Computed values

Within rev-vdW-DF2, the dissociation of MoO(NH)Cl* into MoOCl* and NH* on Mo/N-terminated β-Mo2N(001) is found to have a dTS(Mo-N), breaking bond of 2.71 Å, an absolute value of the transition-state imaginary frequency, frozen slab of 94 1/cm, a transition-state net Bader charge of the adsorbate of -1.45 e and a ZPE difference between transition state and initial state of -0.03 eV.